Computed values

ScRuCo2C (space group P4/mmm) | HSE06 (remark: doubtful) | volume: 12.1 A^3/atom
MgHg2Te3 (space group Imm2) | PBEsol+D3(BJ) | hole effective mass (harmonic mean over directions): 0.118 mₑ | shear modulus (VRH average): 10.87 GPa | aggregate Young's modulus Y (VRH): 30.32 GPa | νH: 0.394 | polycrystalline longitudinal elastic wave velocity vl: 3.044 km/s
Mg4ZnSSeTe3 (space group Cm) | HSE06 | calculated minimum direct energy gap: 2.472 eV
Zn3AgCu2 (space group P4/mmm) | r2SCAN+SOC | average DOS within approximately ±0.2 eV of the Fermi level: 0.237 states/eV per atom